Calculated properties

When a vacant As site near the interface of Al2O3 with As-terminated GaAs(001) (6.5 Å into the GaAs from interface 1, the upper As-terminated (001) face of GaAs against Al2O3, at a site bonded to 4 Ga) is calculated with HSE06 hybrid DFT (remark: one site in one model; a metastable level; not converged with the cell's size; this method missed its lab check), the 0/-1 trap level above the GaAs valence band edge is 0.65 eV, the Ec − E(0/-1), GaAs is 0.60 eV, the Et − Ev (0/-1), a-Al2O3 is 4.58 eV and the thermodynamic transition level (0/-1), energy below the conduction band minimum of amorphous Al2O3 is 0.85 eV.